HfO2 (space group Pca21), F on O's site next to Zr on Hf's site, charge 0, spin 1/2, on the O site with 3 Hf at a mean 2.10 Å, about C1 symmetry, nucleus: O with 3 Hf at 2.13 to 2.18 Å and 1 Zr at 2.19 Å, 2.19 Å from the atom with the most spin; r2SCAN on HSE06 geometries (remark: the electron may be partly the host's own); CQ(¹⁷O) 0.75 MHz; integrated spin magnetization in the atom's Voronoi volume 0.078 electrons